First-principles data

When Ca on Ga's site in wurtzite GaN (P63mc) (charge 0, spin 1/2, about Cs symmetry, nucleus: Ga with 4 N at 1.93 to 1.95 Å, 3.38 Å from the atom with the most spin) is calculated with r²SCAN on HSE06 geometries, the e²qQ/h for ⁶⁹Ga is -3.29 MHz and the Voronoi spin population of the atom is -0.002 electrons.